Computed values

MACE-MPA-0 (machine-learned potential) gives Sr2CaAs2O8 (R-3m) a polycrystalline shear modulus in the Voigt-Reuss-Hill approximation of 34.10 GPa, a VRH-averaged elastic modulus E of 90.62 GPa, an elastic tensor component C11 of 132.5 GPa, an elastic tensor component C12 of 54.92 GPa, an elastic tensor component C13 of 58.71 GPa and an elastic tensor component C33 of 198.7 GPa.
EAM (force field) gives Fe6Co6NiPt (Amm2, no. 38) a polycrystalline shear modulus in the Voigt-Reuss-Hill approximation of 43.56 GPa, a VRH-averaged elastic modulus E of 119.5 GPa, a largest normal-mode wavenumber at the simulation cell's Brillouin-zone center of 302.9 1/cm, a Hill-averaged Poisson ratio of 0.371, a vL (polycrystal) of 4.664 km s⁻¹ and a polycrystalline transverse sound velocity of 2.110 km s⁻¹.
MACE-MPA-0 (machine-learned potential) gives Sc5Sb4S (Immm, no. 71) a polycrystalline shear modulus in the Voigt-Reuss-Hill approximation of 41.21 GPa, a VRH-averaged elastic modulus E of 102.3 GPa, a largest normal-mode wavenumber at the simulation cell's Brillouin-zone center of 222.1 1/cm, a Hill-averaged Poisson ratio of 0.241, a vL (polycrystal) of 4.856 km s⁻¹ and a polycrystalline transverse sound velocity of 2.836 km s⁻¹.
PET-MAD-S 1.6 (machine-learned potential) predicts that PdAgZn2 (P4/mmm, no. 123) has a polycrystalline shear modulus in the Voigt-Reuss-Hill approximation of 22.54 GPa, a VRH-averaged elastic modulus E of 62.85 GPa, an elastic tensor component C11 of 130.5 GPa, an elastic tensor component C12 of 79.89 GPa, an elastic tensor component C13 of 98.82 GPa and an elastic tensor component C33 of 96.94 GPa.